DFT results

Crystal; Case; Method; Remark; E_seg vs. substitutional solute in bulk Ru (E_seg < 0: segregation favored) [eV]
Nb at the Σ13 (31-40)[0001] symmetric tilt grain boundary in hcp Ru; solute on the Ru site 2.2 Å away from the interface plane, boundary area of 0.83 nm² per solute atom; r2SCAN meta-GGA; this method missed its lab check; -0.48